Simulation summary

compound & case & theory & remark & ΔE relative to the polar Pca2_1 film [meV per formula unit] \\
\hline
tetragonal (P42/nmc) ZrO2 with Ga on 6.25% of the cation sites and compensating vacancies on 1.56% of the O sites & clamped to the polar phase's (111) plane at +2% biaxial strain, in its own lowest orientation, one quasi-random Zr30Ga2O63 cell & PBEsol & the same calculation in r2SCAN+rVV10 missed its lab check; the tetragonal cell is distorted, and is tetragonal only on average & -1.2 \\
scandium-doped ZrO$_2$, monoclinic P21/c polymorph, 12.5% cation-site substitution, 3.12% of O sites vacant as compensation & on a (001) polar-phase template at +2% epitaxial strain, in its own energetically favored orientation, one Zr$_{28}$Sc$_4$O$_{62}$ quasirandom configuration & r2SCAN+rVV10 & not checked against measurements; the polar phase is strongly distorted & -60.7 \\
Al-doped antipolar orthorhombic Pbca HfO$_2$ with 12.5% Al on the cation sites and 3.12% charge-compensating O vacancies on the O sites & on a (001) polar-phase template at -2% epitaxial strain, in its own energetically favored orientation, one Hf$_{28}$Al$_4$O$_{62}$ quasirandom configuration & r²SCAN & not checked against measurements; a more distorted form of the stress-free polar phase is lower & -15.4 \\
polar orthorhombic Hf$_{0.5}$Zr$_{0.5}$O$_2$ (space group Pca2₁) & on a (101) polar-phase template at +1% epitaxial strain, in its own energetically favored orientation, one Hf$_{16}$Zr$_{16}$O$_{64}$ quasirandom configuration & r²SCAN & not checked against measurements & 0.0 \\
tetragonal (P42/nmc) Hf0.5Zr0.5O2 with Ba on 3.12% of the cation sites and compensating vacancies on 1.56% of the O sites & clamped to the polar phase's (111) plane at -3% biaxial strain, in its own lowest orientation, one quasi-random Zr16Hf15BaO63 cell & r2SCAN+rVV10 & this method missed its lab check; the tetragonal cell is distorted, and is tetragonal only on average & -21.8 \\
beryllium-doped ZrO$_2$, monoclinic P21/c polymorph, 3.12% cation-site substitution, 1.56% of O sites vacant as compensation & on a (111) polar-phase template at +2% epitaxial strain, in its own energetically favored orientation, one Zr$_{31}$BeO$_{63}$ quasirandom configuration & HSE06 on r2SCAN+rVV10 geometries & not checked against measurements & -16.3 \\
La-doped antipolar orthorhombic Pbca Hf$_{0.5}$Zr$_{0.5}$O$_2$ with 12.5% La on the cation sites and 3.12% charge-compensating O vacancies on the O sites & on a (111) polar-phase template at 0% epitaxial strain, in its own energetically favored orientation, one Hf$_{14}$Zr$_{14}$La$_4$O$_{62}$ quasirandom configuration & r2SCAN+rVV10 & not checked against measurements & -1.5 \\
La-doped antipolar orthorhombic Pbca HfO$_2$ with 6.25% La on the cation sites and 1.56% charge-compensating O vacancies on the O sites & on a (001) polar-phase template at +2% epitaxial strain, in its own energetically favored orientation, one Hf$_{30}$La$_2$O$_{63}$ quasirandom configuration & PBEsol & not checked against measurements & -17.8 \\
Y-Ta co-doped Pbcn HfO$_2$ (6.25 cat.% Y, 6.25 cat.% Ta) & on a (001) polar-phase template at 0% epitaxial strain, in its own energetically favored orientation, one Hf$_{28}$Y$_2$Ta$_2$O$_{64}$ quasirandom configuration & r2SCAN+rVV10 & not checked against measurements & 77.1 \\
barium-doped HfO$_2$, monoclinic P21/c polymorph, 6.25% cation-site substitution, 3.12% of O sites vacant as compensation & on a (111) polar-phase template at 0% epitaxial strain, in its own energetically favored orientation, one Hf$_{30}$Ba$_2$O$_{62}$ quasirandom configuration & HSE06 on r2SCAN+rVV10 geometries & not checked against measurements; the monoclinic phase is strongly distorted & -7.8 \\
substoichiometric polar Pca2_1 ZrO$_2$ with uncompensated oxygen vacancies occupying 1.56% of the O sublattice & epitaxially constrained to the polar phase's 0% biaxially strained (001) plane, in its own most stable orientation, Zr$_{32}$O$_{63}$ cell & r²SCAN & not checked against measurements & 0.0 \\
Er-doped antipolar orthorhombic Pbca ZrO$_2$ with 6.25% Er on the cation sites and 1.56% charge-compensating O vacancies on the O sites & on a (111) polar-phase template at -2% epitaxial strain, in its own energetically favored orientation, one Zr$_{30}$Er$_2$O$_{63}$ quasirandom configuration & PBEsol & not checked against measurements & -8.0 \\
polar orthorhombic (Pca21) HfO2 with Ti on 12.5% of the cation sites & clamped to the polar phase's (001) plane at +2% biaxial strain, in its own lowest orientation, one quasi-random Hf28Ti4O64 cell & HSE06 on r2SCAN+rVV10 geometries & not checked against measurements & -10.3 \\
scandium-doped HfO$_2$, monoclinic P21/c polymorph, 6.25% cation-site substitution, 1.56% of O sites vacant as compensation & on a (111) polar-phase template at +3% epitaxial strain, in its own energetically favored orientation, one Hf$_{30}$Sc$_2$O$_{63}$ quasirandom configuration & LDA & not checked against measurements & -52.1 \\
HfO$_2$:Gd (Pca2₁, 6.25% cation-site substitution, 1.56% of O sites vacant for charge balance) & on a (111) polar-phase template at -1% epitaxial strain, in its own energetically favored orientation, one Hf$_{30}$Gd$_2$O$_{63}$ quasirandom configuration & PBEsol & not checked against measurements & 0.0 \\
centrosymmetric orthorhombic (Pbcn) HfO$_2$ with In dopants on 6.25% of the metal sites and dopant-compensating vacancies on 1.56% of the O sites & on a (001) polar-phase template at 0% epitaxial strain, in its own energetically favored orientation, one Hf$_{30}$In$_2$O$_{63}$ quasirandom configuration & r²SCAN & not checked against measurements & 49.4 \\
La-doped tetragonal (P42/nmc) ZrO$_2$ with La on 6.25% of cation sites and compensating vacancies on 1.56% of O sites & on a (111) polar-phase template at 0% epitaxial strain, in its own energetically favored orientation, one Zr$_{30}$La$_2$O$_{63}$ quasirandom configuration & LDA & the same calculation in r2SCAN+rVV10 missed its lab check & -12.6 \\
non-polar orthorhombic (Pbcn) Hf0.5Zr0.5O2 with Al on 6.25% of the cation sites and Ta on 6.25% of the cation sites & clamped to the polar phase's (001) plane at -2% biaxial strain, in its own lowest orientation, one quasi-random Hf14Zr14Al2Ta2O64 cell & HSE06 on r2SCAN+rVV10 geometries & not checked against measurements & -50.8 \\
Y-doped tetragonal (P42/nmc) ZrO$_2$ with Y on 12.5% of cation sites and compensating vacancies on 3.12% of O sites & on a (001) polar-phase template at +2% epitaxial strain, in its own energetically favored orientation, one Zr$_{28}$Y$_4$O$_{62}$ quasirandom configuration & LDA & the same calculation in r2SCAN+rVV10 missed its lab check; a more distorted form of the stress-free polar phase is lower; the tetragonal cell is distorted, and is tetragonal only on average & -21.9 \\
monoclinic (P21/c) Hf0.5Zr0.5O2 with Gd on 12.5% of the cation sites and compensating vacancies on 3.12% of the O sites & clamped to the polar phase's (001) plane at -2% biaxial strain, in its own lowest orientation, one quasi-random Hf14Zr14Gd4O62 cell & r2SCAN+rVV10 & not checked against measurements & 2.9 \\
monoclinic (P21/c) Hf0.5Zr0.5O2 with Be on 3.12% of the cation sites and compensating vacancies on 1.56% of the O sites & clamped to the polar phase's (111) plane at 0% biaxial strain, in its own lowest orientation, one quasi-random Zr16Hf15BeO63 cell & LDA & not checked against measurements; the monoclinic phase is strongly distorted & 47.5 \\
antipolar orthorhombic (Pbca) ZrO2 with N on 3.12% of the anion sites and compensating vacancies on 1.56% of the O sites & clamped to the polar phase's (111) plane at 0% biaxial strain, in its own lowest orientation, Zr32O61N2 cell & PBEsol & not checked against measurements & -8.3 \\
polar orthorhombic (Pca21) HfO2 with La on 12.5% of the cation sites and compensating vacancies on 3.12% of the O sites & clamped to the polar phase's (001) plane at -2% biaxial strain, in its own lowest orientation, one quasi-random Hf28La4O62 cell & r²SCAN & not checked against measurements; the polar phase is strongly distorted & -21.1 \\
Nd-doped antipolar orthorhombic Pbca HfO$_2$ with 6.25% Nd on the cation sites and 1.56% charge-compensating O vacancies on the O sites & on a (111) polar-phase template at -2% epitaxial strain, in its own energetically favored orientation, one Hf$_{30}$Nd$_2$O$_{63}$ quasirandom configuration & HSE06 on r2SCAN+rVV10 geometries & not checked against measurements & -1.3 \\